Simulation summary

vdW-DF3-opt2 gives cubic HfPtCuIn in #216 a computed band gap of 0.00 eV.
rev-vdW-DF2 gives trigonal VWTa₂S₈ in P3m1, no. 156 (remark: doubtful) a net moment of 0.07 μB/atom.
optB88-vdW predicts that tetragonal PbCdSe$_{2}$ in #123 has a density of states within about 0.2 eV of the Fermi level of 0.529 states/eV per atom.
GAM predicts that tetragonal Ru$_{4}$Co$_{5}$ in #139 has a net moment of 1.31 μB/atom.
DD-r²SCANH gives tetragonal AgNbWO$_{6}$ in #113 a computed smallest direct gap of 4.134 eV and a median energy of the optical transitions of 7.868 eV.
DFT (PBEsol) predicts that tetragonal Fe$_{7}$Pt$_{2}$Ni$_{5}$ in #123 has a net moment of 1.60 μB/atom.
DFT (PBEsol) predicts that trigonal BaRhO$_{6}$Br in #149 (with the lattice vectors of BaRhO$_{6}$I) has a bulk modulus of 70 GPa.
TPSS predicts that orthorhombic Ir$_{3}$Pd$_{5}$ in #65 has a density of states within about 0.2 eV of the Fermi level of 1.304 states/eV per atom.
hybrid DFT (HSE06) gives wurtzite MgS in P63mc (started as wurtzite) a computed smallest direct gap of 4.543 eV and an energy relative to the P63mc structure of -8.42 meV/atom.
SevenNet-l3i5 (machine-learned potential) predicts that orthorhombic V$_{6}$CrRu in #65 (remark: without LO-TO splitting) has a top optical phonon of 280 cm-1.
SevenNet-0 (machine-learned potential) gives rhombohedral Ru$_{2}$AgCu$_{4}$ in #160 (remark: without LO-TO splitting) a top optical phonon of 249 cm-1.
PET-OMAD-S (machine-learned potential) gives cubic BaNbO$_{3}$ (at p = 2 GPa) a longitudinal speed of sound in a polycrystal of 6.717 km/s, a transverse speed of sound in a polycrystal of 3.687 km/s and an elastic Debye temperature of 514.7 K.